Simulation summary

rubidium bismuth fluoride (RbBiF4) (space group R-3m) by LDA -> formation energy -2.86 eV/atom
BaRu2Sb2S (space group P4/mmm) by PBEsol -> formation energy -0.36 eV/atom